LDA predicts that the indium aluminum gallium nitride In2AlGaN4 (Pm) has an E_mix (ref. InGaN2 and InAlN2, both Pmn21) of 1.252 meV atom⁻¹.